Calculated properties

Q: What does revPBE+D3(BJ) give for a 2D sheet of BiSbSe<sub>3</sub>?
A: The E<sub>vac</sub> − E<sub>VBM</sub> is 5.6 eV.

Q: What does WC give for a (0001) slab of Ag<sub>3</sub>Cd (P6<sub>3</sub>/mmc, hexagonal) (7.1 Å film) (remark: doubtful: it includes the strain energy of another functional's geometry)?
A: The specific surface energy is 0.9 J/m2.

Q: What does DFT (PBEsol) give for Si3CGe2 (P3m1) (under +2.25% of biaxial strain in the (0001) plane (on the ordered crystal's own axes))?
A: The average DOS within approximately ±0.4 eV of the Fermi level is 0.121 states/eV per atom.

Task: estimate the DFT (PBEsol) result for a neutral C<sub>N</sub> center (next to 3 Nb and 3 Ta) in TaNbCN (P3m1, trigonal) (32-atom cell).
Answer: average DOS within approximately ±0.4 eV of the Fermi level 0.363 states/eV per atom

Task: estimate the MACE-MPA-0 (machine-learned potential) result for a B<sub>C</sub> center (site 2 of 2) in Si<sub>4</sub>CGe<sub>3</sub> (Pm, monoclinic) (1 in 4).
Answer: substitution energy -0.8 eV

Q: What does revPBE give for the (100) surface of SiGe (Pmma) (7.9 Å film, hydrogen-capped)?
A: The E<sub>vac</sub> − E<sub>VBM</sub> is 4.6 eV.

Task: estimate the DFT (LDA) result for hcp Au (P63/mmc) (remark: doubtful).
Answer: average DOS within approximately ±0.2 eV of the Fermi level 0.255 states/eV per atom

Task: estimate the MACE-MPA-0 (machine-learned potential) result for CoCu<sub>5</sub> (P2/m, monoclinic).
Answer: min. optical phonon freq. at Γ (imag. as negative) 91.21 cm^-1